First-principles data

r²SCAN+U run on rhombohedral manganese fluoride MnF3 in R-3 finished: shear modulus = 28 GPa, Young's modulus = 55 GPa
r2SCAN run on V4MnFe3 in P4/mmm, (210) surface finished: surface energy = 2.68 J/m2
r²SCAN, with a whole hole run on tetragonal manganese niobium nitride MnNbN in P4/nmm, element: N, hole: whole finished: cross-section at the first peak of the N K edge with a whole hole = 1.643 Mb
r2SCAN run on rhombohedral BaCa2MnPHF4 in R3m finished: gain of a spin spiral over the lowest collinear order = 16.2 meV per magnetic atom, twist of the spin spiral = 297 ° per nm, period of the spin spiral = 12 Å, angle from collinear of the spiral's nearest spins that turn = 60 °
HSE06 run on GaV2O4 in I-4m2 finished: formation energy = -2.47 eV/atom
PBEsol+U+V (U and V by linear response) run on LiAgFeNbO5 in C2, element: Fe finished: largest moment of an atom by PBEsol+U+V = 3.66 μB
r2SCAN run on hexagonal sodium calcium antimonide NaCaSb in P-62m finished: relative energy of the ZrBeSi-type form = 14 meV per atom
r²SCAN+U run on MnAlZrO5 in P21/c finished: largest atomic moment = 3.24 μB, magnetisation = 0.00 T, lead of parallel spins over the best other order = -18 meV per magnetic atom
r²SCAN+U run on monoclinic niobium vanadium oxide NbV2O6 in Pc finished: theoretical band gap = 0.38 eV
HSE06 run on tetragonal copper tantalum iridium sulfide Cu2TaIr3S8 in I-42m finished: theoretical least direct gap = 1.96 eV, theoretical band gap with spin-orbit coupling = 1.85 eV, density = 7.81 g/cm³, energy above competing phases = -31 meV/atom
r2SCAN run on PtBe in P213, (210) surface finished: surface energy = 1.96 J/m2
r2SCAN run on monoclinic aluminum tantalum nitride AlTa3N6 in P2_1/m finished: magnetic moment = 0.00 μB/atom
r2SCAN run on orthorhombic cobalt rhodium germanide CoRhGe in Cmcm finished: shear modulus = 51 GPa, Young's modulus = 142 GPa
PBEsol run on tetragonal potassium niobium molybdenum oxide KNbMoO6 in P4bm, (001) face (remark: may be polar) finished: surface energy = 0.62 J/m2
HSE06, on the structure from r²SCAN run on trigonal Na9Li4Fe3Zr3Ti5O27 in P3 finished: electronic permittivity in HSE06 = 3.87
r2SCAN run on orthorhombic lanthanum scandium germanide LaSc2Ge3 in Cmcm finished: magnetic moment = 0.00 μB/atom